DFT results

| Compound | Space group | Case | Functional | Remark | Substitution energy [eV] |
|---|---|---|---|---|---|
| Ag4 Bi1 Sn1 | F4̄3m | In dopant on a Bi site, 1-in-4 replacement | PBEsol | - | -0.10 |
| Pt6AuSn | P4/mmm | Ga substituting for Au, 1 in 4 | MS1 | doubtful: it includes the strain energy of another functional's geometry | -2.25 |